Simulation summary

At the HISS level, hexagonal S8V3W (P-6m2, no. 187) shows a computed band gap of 0.00 eV.